Calculated properties

monoclinic HfO2 (P21/c), In on Hf's site, net spin 1 μB at charge 0 and 0 μB at charge -1
functional: r2SCAN
remark: the same atoms are lower as another defect; depends on the cell's size; the host also self-traps holes; from an extrapolated curve; such barriers missed their lab check, and real ones can be far lower
classical capture barrier from the configuration-coordinate curves (hole capture at charge -1): 0.04 eV
Marcus capture barrier (hole capture at charge -1): 0.04 eV

β-Si3N4 (P63/m), Se on N's site, on the N site with 3 Si neighbours at a mean 1.74 Å, net spin 1 μB at charge -2 and 0 μB at charge -3
functional: DD-r2SCAN
remark: it has rearranged away from the named sites; one charge is never the lowest (negative U); the carrier changes its orbital on the way; one vibration describes it poorly; from an extrapolated curve; such barriers missed their lab check, and real ones can be far lower
classical capture barrier from the configuration-coordinate curves (electron capture at charge -2): 0.14 eV